Simulation summary

Within N12, a substitutional ruthenium impurity at the tantalum site in monoclinic Ba2BiO6Ta (substituted fraction x = 1/4) (remark: doubtful: it includes the strain energy of another functional's geometry) is found to have a substitutional energy of 7.32 eV.
Within PET-OMat-S (machine-learned potential), a substitutional tungsten impurity at the vanadium site in C2MoTa2V (P3m1) (substituted fraction x = 1/4) is found to have a substitutional energy of 0.42 eV.
Within PET-OMat-S (machine-learned potential), Ge substituting for Bi (8-fold site) in RuBi2O6 (C2/m) (1 in 8) is found to have a substitutional energy of -0.40 eV.
Within r²SCAN, a substitutional rhodium impurity at the copper site in CaCuO2 (P4/mmm) (substituted fraction x = 1/8) (remark: doubtful) is found to have a substitutional energy of 0.55 eV.
A substitutional iodine impurity at the tellurium site (site 2 of 4) in a sheet of MoTaTe4 (substituted fraction x = 1/24) was studied in PET-OMat-S (machine-learned potential), where its substitutional energy equals 0.05 eV.
A substitutional aluminum impurity at the germanium site in As4Cd2Ge (Pnma) (substituted fraction x = 1/4) was studied in LDA (remark: doubtful: it includes the strain energy of another functional's geometry), where its substitutional energy equals -0.33 eV.
A substitutional tungsten impurity at the platinum site (next to 3 Pt and 3 Te) in Pt2Te3 (C2/m) (substituted fraction x = 1/12) was studied in PET-MAD-S 1.6 (machine-learned potential) (remark: doubtful: it includes the strain energy of another functional's geometry), where its substitutional energy equals 1.98 eV.
Within PET-OMat-S (machine-learned potential), a substitutional silicon impurity at the platinum site in A15 Nb3Pt (Pm-3n) (substituted fraction x = 1/8) is found to have a substitutional energy of 0.44 eV.
Sn substituting for Zn in Cu2ZnSiS4 (Pmn21) (1 in 4) was studied in r²SCAN, where its substitutional energy equals 1.97 eV.
Within r²SCAN+D3(BJ), a substitutional phosphorus impurity at the sulfur site (site 2 of 3) in S3SeW2 (P1) (substituted fraction x = 1/18) is found to have a substitutional energy of 1.88 eV.
Within r²SCAN, Ag substituting for Cu in CuSiO3 (Pmma) (1 in 8) (remark: not the ground state; doubtful: it includes the strain energy of another functional's geometry) is found to have a substitutional energy of 1.96 eV.
Within WC, Ga substituting for Sn in Li2SnGeS4 (Cm) (1 in 4) (remark: doubtful: it includes the strain energy of another functional's geometry) is found to have a substitutional energy of 0.78 eV.
Within SevenNet-l3i5 (machine-learned potential), a substitutional hafnium impurity at the indium site in TlSe-type GaInTe2 (substituted fraction x = 1/8) (remark: doubtful: the cell's symmetry or starting geometry may have kept it from a lower structure) is found to have a substitutional energy of 0.72 eV.
Within PBEsol, a substitutional indium impurity at the titanium site (12-fold site) in Se4Ti5 (I4/m) (substituted fraction x = 1/15) is found to have a substitutional energy of 1.85 eV.
A substitutional nickel impurity at the cobalt site in Al2CoCu2 (I4mm) (substituted fraction x = 1/5) was studied in r²SCAN, where its substitutional energy equals -0.65 eV.
Sn substituting for Al (next to 12 Al) in Cu2Al5 (R-3m) (1 in 35) was studied in HSE06, where its substitutional energy equals 1.00 eV.
Within HSE06, a substitutional lithium impurity at the niobium site in A15 triniobium tin (substituted fraction x = 1/24) is found to have a substitutional energy of 0.46 eV.
A substitutional vanadium impurity at the niobium site in K2NbO6Ta (I4mm) (substituted fraction x = 1/4) was studied in r²SCAN, where its substitutional energy equals 2.08 eV.
A substitutional tin impurity at the indium site in Au3In3Sb (R-3) (substituted fraction x = 1/12) was studied in PBEsol, where its substitutional energy equals 0.07 eV.
Within r²SCAN, a substitutional niobium impurity at the hafnium site in HfO5Y2 (C2/c) (substituted fraction x = 1/4) (remark: doubtful) is found to have a substitutional energy of 3.27 eV.
Within r²SCAN+SOC, a substitutional aluminum impurity at the boron site (site 2 of 2) in beta-mercury tetraborate (substituted fraction x = 1/16) (remark: doubtful: the cell isn't fully relaxed) is found to have a substitutional energy of -0.72 eV.
Within r²SCAN+D3(BJ), a substitutional nitrogen impurity at the oxygen site in La3O2Sn (I4/mmm) (substituted fraction x = 1/10) is found to have a substitutional energy of 2.73 eV.
A substitutional phosphorus impurity at the tellurium site in RuSeTe (P21/c) (substituted fraction x = 1/8) was studied in HSE06 (remark: doubtful: it includes the strain energy of another functional's geometry), where its substitutional energy equals 0.87 eV.
Within r²SCAN+SOC, Ag substituting for Mg (14-fold site) in BaMg6Sn2 (P4/mmm) (1 in 24) is found to have a substitutional energy of -0.16 eV.